DFT results

H-terminated AlN(0001) apart from the reaction site, reaction AlCH3(g) + NH2* → NH(AlH(CH3))* (insertion in a surface bond) at a surface Al atom, H adatoms at 0.75 per surface atom, one of them on an adjacent Al, 1.00 nm² cell
functional: r2SCAN+rVV10
remark: the surface rearranged as it relaxed
length of the new Al-N bond in the product: 1.78 Å
length of the new Al-H bond in the product: 1.78 Å

H₂O(a) → OH(a) + H(a) on Si-terminated t-WSi₂(112) predosed to a coverage of 14.5 O atoms/nm², simulation cell of 1.24 nm² in the surface plane
functional: rev-vdW-DF2
remark: this method missed its lab check on clean surfaces' barriers; the surface itself rearranges; the layer rearranges into a higher form than its reference, and a lower one may exist; the layer has a lower arrangement that the search missed; may include a further rebuilding of the surface; only an estimate, as no saddle converged
activation barrier from the adsorbed reactant: 1.44 eV

interstitial H in amorphous In-Ga-Zn-O with an In:Ga:Zn atomic ratio of 10:1:1, per-site values, averaged
functional: HISS
remark: a learned potential made the glass; not checked against measurements; some of its traps are shallow in r2SCAN, and may ionise in a larger cell
energy as a hydroxyl beside two trapped electrons less that as a hydride (charge -1): -0.10 eV

α-Al₂O₃ (space group R3̄c), As dopant on an Al site (As_Al), spin-polarized, total moment 1 μB at charge state -1 and 0 μB at charge state -2
functional: DD-r2SCAN
transition level above valence band (-1/-2): 7.46 eV
transition level below conduction band (-1/-2): 2.69 eV

GaSb (space group F4̄3m), primary Sb recoil, single 14.3 eV recoil along [-0.2 -1 -0.57] in a 144-atom cell at 0 K, 4-fold Ga coordination, launched 29° from the vector to a bonded neighbour, initial line of flight passing 1.3 Å from the Ga atom 2.3 Å ahead
functional: r²SCAN
remark: not checked against measurements
energy stored in the relaxed damage: 4.07 eV

unsupported (100) film of bct (P42/mnm) ZnO, 6 cation layers thick, indices based on a 5.5 × 5.5 × 3.3 Å unit cell, 2×1 supercell, coverage of 4 H₂O per 36 Å² on each side
functional: r2SCAN+rVV10
remark: not checked against measurements
mean bond length of OH bound to 3 cations (at the surface): 2.01 Å
mean Bader charge of OH bound to 3 cations (at the surface): -0.65 e
mean Bader charge of H2O bound to no cations (at the surface): -0.01 e
mean bond length of H2O bound to 1 cation (at the surface): 2.03 Å
mean Bader charge of H2O bound to 1 cation (at the surface): 0.01 e

Al₃Ru₂ (space group I4/mmm), vacancy-assisted Ca migration, occupying the Al lattice site, associated with a missing Al atom
functional: optB86b-vdW on r2SCAN geometries
remark: not checked against measurements; an upper bound; activation energies built on it missed their lab check
migration barrier (within the (001) plane): 1.51 eV
upper bound on the migration barrier (in all three dimensions): 3.63 eV
top of the highest hop in which the guest moves (above the lowest guest-vacancy pair): 0.31 eV

amorphous Nb₂O₅ with one added Ni atom, mean over the most stable site of each cell
functional: PBEsol on r2SCAN geometries
remark: not checked against measurements; a learned potential made the glass
transition level above valence band (+3/+2): 1.29 eV

SiF₃(N(CH₃)₂) + H₂O → CH₃(NHCH₃) + SiF₃(OH) (in water), in pure water, 1 M undissociated molecules, continuum solvation only
functional: PBE0-D3(BJ)/SMD//B3LYP-D4
remark: checked against only a few measurements
Gibbs energy of reaction at 25 °C: -46.5 kJ/mol

amorphous InGaO_x (In/Ga = 1/2), O atom (bonded to 3 Ga at 1.84 to 2.01 Å), quenched sample no. 4, free of defects
functional: r2SCAN with semicore states
remark: such values missed their lab check; a learned potential made the glass
quadrupole coupling C_Q of ¹⁷O: 5.28 MHz

amorphous-phase HfOF₂, reaction Hf(C2H5)* + F* + Zn(C2H5)2(g) → Hf(C2H5)2* + ZnF(C2H5)(g) at a top Hf atom (originally bonded to 6 F), lateral cell area of 1.39 nm²
functional: RPBE//r2SCAN+rVV10
remark: not checked against measurements; a state may be metastable; one site of one small amorphous model
reaction energy of the ligand's uptake: 1.93 eV

dissociation of adsorbed SiH₂Cl₂ into adsorbed SiH₂Cl and adsorbed Cl on Ni-terminated δ-Ni₂Si(100), axes ordered b < a < c, at a CO precoverage of 5.7 nm⁻², simulation cell of 1.05 nm² in the surface plane
functional: harmonic transition-state theory on optB88-vdW//rev-vdW-DF2
remark: the same calculation in rev-vdW-DF2 missed its lab check on clean surfaces' barriers; the barrier may be too high, as the path starts above the reactants' lowest state; the saddle has no imaginary mode on a rigid slab; the layer rearranges into a higher form than its reference, and a lower one may exist; the barrier may be too low, as DFT didn't follow the whole path
log10 of the reaction probability per collision from the gas (300 °C, if the layer doesn't block it): -1.7